Computed values

Crystal & Symmetry & Case & Method & Remark & Result \\
\hline
LiAgCl2 & R-3m & -3% uniaxial strain along [0001], other dimensions held & r2SCAN & - & mean distance to the nearest neighbour 2.611 Å; shortest distance from Ag to its first shell of neighbours 2.740 Å; longest distance from Ag to its first shell of neighbours 2.740 Å \\
NbHfCN & P4/mmm, #123 & +1.5% biaxial strain in the (001) plane, other dimensions held & PBEsol & - & mean distance to the nearest neighbour 2.256 Å; shortest distance from N to its first shell of neighbours 2.256 Å; longest distance from N to its first shell of neighbours 2.262 Å \\
GeSiO4 & C2 & -4.5% uniaxial strain along [001], other dimensions held & PBE & - & mean distance to the nearest neighbour 1.650 Å; shortest distance from O to its first shell of neighbours 1.609 Å; longest distance from O to its first shell of neighbours 1.749 Å \\
Nb3Se4 & P63/m & on the lattice of Nb3Te4 & r2SCAN & - & mean distance to the nearest neighbour 2.633 Å; mean distance from the Se site to its first shell of neighbours 2.806 Å \\
CrRe₂ & P3̄m1, #164 & +2.4% biaxial strain in the (10-10) plane, other dimensions held & PBE & - & mean distance to the nearest neighbour 2.703 Å; shortest distance from Cr to its first shell of neighbours 2.703 Å; longest distance from Cr to its first shell of neighbours 2.793 Å \\
AlGaIn₃P₅ & Imm2, #44 & +5.4% shear strain between [100] and [010] & r2SCAN & - & mean distance to the nearest neighbour 2.451 Å; shortest distance from P to its first shell of neighbours 2.394 Å; longest distance from P to its first shell of neighbours 2.542 Å \\
NbAlO₄ & Cmmm, #65 & +2.4% biaxial strain in the (010) plane, other dimensions held & PBE & - & mean distance to the nearest neighbour 1.994 Å; shortest distance from O to its first shell of neighbours 1.986 Å; longest distance from O to its first shell of neighbours 2.017 Å \\
Ga2AlP3 & Imm2 & +2.25% shear strain between [001] and [100] & PBE & - & mean distance to the nearest neighbour 2.373 Å; shortest distance from Al to its first shell of neighbours 2.370 Å; longest distance from Al to its first shell of neighbours 2.392 Å \\
maslovite (BiPtTe) & - & +1% biaxial strain in the (001) plane, other dimensions held & PBE & - & mean distance to the nearest neighbour 2.801 Å; shortest distance from Bi to its first shell of neighbours 2.838 Å; longest distance from Bi to its first shell of neighbours 3.034 Å \\
PbO & - & sheet, -1% biaxial strain in its plane & PBE & - & mean distance to the nearest neighbour 2.342 Å; height between the outermost atoms 2.427 Å; shortest distance from O to its first shell of neighbours 2.342 Å; longest distance from O to its first shell of neighbours 2.342 Å \\
Al3GaN4 & P3m1 & +1.5% shear strain between [1-100] and [0001] & PBE & - & mean distance to the nearest neighbour 1.913 Å; shortest distance from N to its first shell of neighbours 1.906 Å; longest distance from N to its first shell of neighbours 1.988 Å \\
BP & - & freestanding sheet & PBEsol & - & mean distance to the nearest neighbour 1.848 Å; height between the outermost atoms 0.000 Å; lattice constant a 3.200 Å; mean distance from the P site to its 3 nearest neighbours 1.848 Å \\
Ga₂MgZnGe₂ & P3m1, #156 & on the lattice of LiMgGa2Ge2 & PBEsol & - & mean distance to the nearest neighbour 2.668 Å; mean distance from the Zn site to its 14 nearest neighbours 3.051 Å \\
FeI₂ & - & freestanding sheet, +2% uniaxial strain along a shortest lattice vector & PBEsol & - & mean distance to the nearest neighbour 2.758 Å; height between the outermost atoms 3.186 Å; shortest distance from Fe to its first shell of neighbours 2.758 Å; longest distance from Fe to its first shell of neighbours 2.782 Å; transverse strain in the plane -0.464 % \\
Ga₂ZnLi & P2/m, #10 & on the lattice of LiCdGa2 & r2SCAN & doubtful & mean distance to the nearest neighbour 2.825 Å \\
AuLi₃B₄C₄ & P2/m, #10 & on the lattice of Li3AgB4C4 & PBE & - & mean distance to the nearest neighbour 1.863 Å; mean distance from the Au site to its 18 nearest neighbours 2.684 Å \\
15R-SiC & - & +1.5% shear strain between [0001] and [11-20] & PBEsol & - & mean distance to the nearest neighbour 1.882 Å; shortest distance from Si to its first shell of neighbours 1.881 Å; longest distance from Si to its first shell of neighbours 1.895 Å \\
PdZrS₄ & P2/m, #10 & +2.4% biaxial strain in the (100) plane, other dimensions held & rVV10 & - & mean distance to the nearest neighbour 2.508 Å; shortest distance from Pd to its first shell of neighbours 2.482 Å; longest distance from Pd to its first shell of neighbours 2.500 Å \\
TaLuS₂Se₂ & - & freestanding sheet, +0.5% biaxial strain in its plane & PBEsol & - & mean distance to the nearest neighbour 2.514 Å; height between the outermost atoms 3.040 Å; shortest distance from Se to its first shell of neighbours 2.570 Å; longest distance from Se to its first shell of neighbours 2.774 Å \\
SnZrSr₂O₆ & P4/m, #83 & +2% biaxial strain in the (001) plane, other dimensions held & PBEsol & - & mean distance to the nearest neighbour 2.196 Å; shortest distance from Sn to its first shell of neighbours 2.074 Å; longest distance from Sn to its first shell of neighbours 2.081 Å \\
Ba₂Cs₂Cl₅Br & Cmmm, #65 & on the lattice of Cs2Pb2Cl5Br & PBEsol & - & mean distance to the nearest neighbour 2.951 Å; mean distance from the Ba site to its 6 nearest neighbours 2.854 Å \\
Ni5AgIn6 & Pmmm & +3% shear strain between [100] and [010] & PBE & - & mean distance to the nearest neighbour 2.640 Å; shortest distance from Ni to its first shell of neighbours 2.601 Å; longest distance from Ni to its first shell of neighbours 2.826 Å \\
Cu₇NaO₄ & C2/m, #12 & +4.5% shear strain between [010] and [001] & PBE & - & mean distance to the nearest neighbour 1.886 Å; shortest distance from Cu to its first shell of neighbours 1.832 Å; longest distance from Cu to its first shell of neighbours 1.886 Å \\
MoTi & Cmmm, #65 & +1% uniaxial strain along [010], other dimensions held & PBE & - & mean distance to the nearest neighbour 2.674 Å; shortest distance from Ti to its first shell of neighbours 2.674 Å; longest distance from Ti to its first shell of neighbours 3.192 Å \\